Calculated properties

| compound | system | theory | remark | result |
|---|---|---|---|---|
| HfO2(-111) (monoclinic, hydroxylated, terminal OH 2.3/nm², bridging OH 2.3/nm²) | reaction O-H* + Ru(dmbd)(CO)3 → O-Ru(CO)3(dmbd·H)* (Ru(dmbd)(CO)3 = tricarbonyl(2,3-dimethylbutadiene)ruthenium), 1.31 nm² cell | ωB97M-V//r2SCAN+rVV10 | r2SCAN+rVV10 missed its lab check on barriers; a lower path may exist | activation energy from the adsorbed state 1.84 eV; ΔE_TS (vs. separated reactants) 0.73 eV |
| bare W(110) | dichlorobis(cyclopentadienyl)hafnium adsorbed on a full inhibitor layer of aniline (bound by aniline → C6H6N* + ½ H2; 2.7 per nm²), less one molecule per cell,, 1.48 nm² cell, gas at 10 Pa | transition-state theory on r2SCAN+rVV10 | not checked against measurements; with estimated vibrations | lg θ_eq for molecular adsorption at 250 °C, with no reactions considered -0.2 |
| clean Mo(110) | reaction Mo(CO)6 → Mo(CO)5* + CO* at a full inhibitor layer of hexanethiol (bound by HexSH → C6H13S* + ½ H2; 5.9 per nm²), 1.54 nm² cell, gas at 10 Pa | transition-state theory on r2SCAN+rVV10 | not checked against measurements; a structure isn't fully relaxed; from a constrained structure, not a true saddle; the final products' energy is unknown; the inhibitors move aside, over an unknown barrier; the top may be a constrained point on the way into the layer; with estimated vibrations | log10 of the net rate per site in s⁻¹ at 150 °C, ignoring competing reactions -56.1; log10 of the net rate per site in s⁻¹ at 250 °C, ignoring competing reactions -45.5; log10 of the net rate per site in s⁻¹ at 350 °C, ignoring competing reactions -38.2 |
| clean (100) surface of TiN | reaction [C4H10N]* + Mo(CO)6 → [C4H10N]Mo(CO)5* + CO at a full inhibitor layer of butylamine (bound by BuNH2 → C4H10N* + ½ H2; 5.6 per nm²), less one molecule per cell,, 1.78 nm² cell | r2SCAN+rVV10 | not checked against measurements | reaction energy to the adsorbed products, relative to the separated reactants 0.33 eV; reaction energy from the separated reactants to the separated products 0.45 eV |